Computed values

clean GaN (101̄0) facet, reaction GaCl(g) → GaCl* (adsorption of a growth species), slab model with a 1.32 nm² lateral cell | r2SCAN+rVV10 (remark: not checked against measurements) | adsorption energy E_ads (negative if bound): -2.12 eV